First-principles data

When adsorbed CH2CH2I on Mo(110) is calculated with r²SCAN+rVV10//rev-vdW-DF2 (remark: the same calculation in rev-vdW-DF2 missed its lab check; some starts fell apart, so it may be short-lived), the reaction energy to form it from the gases CH4, HI and H2 is 0.93 eV. We ran PBE0-D3(BJ)//ωB97X-D3(BJ) on the gas-phase dissociation AlMe(NCO) → Al(NCO) + CH3 (remark: not checked against measurements) and found that its bond strength (BDE, 0 K) is 1.63 eV.